Compound & Case & Theory & Remark & Result \\
\hline
a-In-Ga-O (cation ratio In:Ga = 2:1) & O atom (bonded to 1 In and 3 Ga at 1.87 to 2.44 Å), defect-free, quenched sample 7 & LAK on r2SCAN geometries & such values missed their lab check; a learned potential made the glass & ¹⁷O quadrupolar coupling constant C_Q 2.29 MHz \\
monoclinic HfO2 & hafnium–oxygen divacancy, on the O site with 3 Hf neighbours at a mean 2.08 Å, net spin 0 μB at charge 0 and 1 μB at charge -1, in a metastable form at charge 0 & HSE06 & one charge is never the lowest (negative U); the carrier changes its orbital on the way; one vibration describes it poorly; from an extrapolated curve; such barriers missed their lab check, and real ones can be far lower & ΔEb for electron capture, q = 0 (classical, from potential energy curves along the configuration coordinate) 0.01 eV; Marcus activation energy for electron capture by the defect in charge state 0 0.01 eV \\